Simulation summary

At the r2SCAN on r2SCAN+rVV10 geometries level, a C atom (bonded to O and 2 C; one of 2 alike) of intact adsorbed acetylacetone (enol) on bare (0001) surface of α-Al2O3 (surface concentration Γ = 0.73 nm⁻²) (remark: at best metastable, as a reacted form is lower) shows a range of the initial-state C 1s shifts over the like atoms (highest less lowest) of 0.15 eV.